DFT results

Formula; Space group; System; Theory; Remark; Result
the Σ5 (430)/(100)[001] asymmetric tilt grain boundary in diamond-cubic Si; -; -; r2SCAN meta-GGA; not checked against measurements; "excess energy of the grain boundary per unit area 0.443 J/m2; boundary excess volume Vxs per unit area 0.10 Å"
gas-phase dissociative ionization e⁻ + GaMe3(OMe2) → GaMe2(OMe2)⁺ + CH3 + 2 e⁻; -; -; PBE0-D3(BJ)//ωB97X-D3(BJ); not checked against measurements; reaction threshold energy from thermochemistry at 0 K 8.09 eV
rhombohedral indium gallium zinc oxide; R3m, rhombohedral; point defect Sr_Ga, in the growth that favours it most, with chemical potentials relative to the elements of -5.3 eV for Sr and -3.76 eV for Ga; r2SCAN with HSE06 band edges; "not converged with the cell's size; not checked against measurements"; "defect formation energy of the +1 charge state for EF at the valence band edge 3.92 eV; defect formation energy of the -1 charge state for EF at the valence band edge 4.31 eV; formation energy (EF = Eg/2) 2.80 eV"
reaction CH3NC(CH3)NC* + O* → CH2NC(CH3)NC* + OH* on the Ru(10-15) surface; -; -; harmonic transition-state theory on RPBE//rev-vdW-DF2; -; "log10 of the site-normalized forward rate constant in s⁻¹ at unit coverages, 200 °C -3.7; log10 of the site-normalized forward rate constant in s⁻¹ at unit coverages, 300 °C -0.8; log10 of the site-normalized forward rate constant in s⁻¹ at unit coverages, 400 °C 1.2; base-10 logarithm of the per-site reverse rate constant in s⁻¹ at 300 °C and unit coverages 0.7"
gas-phase electron-impact dissociative ionization e + NbH2 → NbH⁺ + H + 2e; -; -; ωB97M-V//ωB97X-D3(BJ); not checked against measurements; reaction threshold energy from thermochemistry at 0 K 9.68 eV
In-Ga-Zn oxide (amorphous, 2:1:2 metal atomic ratio); -; "In atom (bonded to 4 O and 1 H; to 5 O without the defect; 2.06 Å from the defect) at interstitial H (charge -1; as H on metal; nearest metals Zn at 1.6 Å, In at 2.1 Å, Zn at 2.5 Å, Ga at 2.5 Å and Zn at 3.2 Å)"; r2SCAN meta-GGA; "such values missed their lab check, which had only other elements; a learned potential made the glass; usually not the lowest form at this charge; includes a lasting rearrangement of the glass"; "¹¹⁵In quadrupolar coupling constant C_Q -185 MHz; η (EFG) 0.67"
Hf(NH3)* on Hf/N-terminated HfN(100); -; -; rev-vdW-DF2; the program warned about an electronic state; "shortest adsorbate-to-substrate Hf–N bond distance 2.11 Å; shortest Hf-Hf bond length at the adsorbate/surface interface 3.07 Å; intramolecular Hf–N bond length of the adsorbed species 2.36 Å; intramolecular N–H bond length of the adsorbed species 1.03 Å"
electron ionization of gaseous SiCl(SH) with neutral loss of SiCl to leave SH⁺ and 2 free electrons; -; -; ωB97M-V//ωB97X-D3(BJ); not checked against measurements; reaction threshold energy from thermochemistry at 0 K 14.09 eV
the reaction 53/16 Mo3Si(s) + SiH3N(CH3)2(g) → 19/16 Mo5Si3(s) + 1/4 Si3N4(s) + 2 Mo2C(s) + 9/2 H2(g); -; -; optB88-vdW//rev-vdW-DF2; not checked against measurements; "reaction energy from total electronic energies -1.66 eV; ΔrG at 200 °C, pi = 1 bar for every gas -4.09 eV; ΔrG at 300 °C, pi = 1 bar for every gas -4.44 eV; ΔrG at 400 °C, pi = 1 bar for every gas -4.81 eV"
In-Ga-Zn oxide (amorphous, 1:2:1 metal atomic ratio); -; "O atom (bonded to 2 In and 1 Zn; 2.55 Å from the defect) at interstitial H (charge -1; as a hydroxyl; nearest metals Zn at 2.5 Å, Zn at 2.5 Å, Zn at 2.5 Å, Ga at 3.2 Å and Ga at 3.2 Å)"; r2SCAN meta-GGA; "not checked against measurements; a learned potential made the glass; metals trap two of the electrons, and in HSE06 such forms are almost never as stable as charge +1; includes a lasting rearrangement of the glass; without the cell's charged background, about 0.2 eV higher per unit of positive charge; with the core hole its sign may differ"; "initial-state O 1s core-level binding energy shift relative to the O average in the defect-free film -0.03 eV; change in the atom's initial-state O 1s binding energy on introducing the defect 0.02 eV"
one N atom replacing one O atom in amorphous In-Ga-Zn oxide (In:Ga:Zn atomic ratio 2:1:3); -; at an O site originally bonded to Zn at 1.98 Å, Zn at 2.02 Å, In at 2.07 Å, In at 2.23 Å; r2SCAN meta-GGA; "a learned potential made the glass; not checked against measurements, and a related check on crystals missed; a single hole may be bound too weakly; one site in one model"; effective correlation energy U 0.43 eV
cubic nickel monoaluminide; Pm-3m, cubic; unsupported (111) film with a thickness of 0.74 nm, made, 9 atomic layers, both faces Al-terminated, with 7.1 F atoms/nm² adsorbed in an ordered layer on the top face, 300 K, current along [1-21]; RPBE on rescaled r2SCAN geometries; not checked against measurements; "ballistic Landauer conductance per width 8.98 G₀/nm; specific ballistic conductance Gb/A 0.919 ×10¹⁵ S/m²; Sharvin conductance per unit area relative to the bulk value 0.906; conductivity relative to bulk at the same constant relaxation time 0.808; fraction of the adsorbate-free film's ballistic conductance along the same lattice direction 0.913"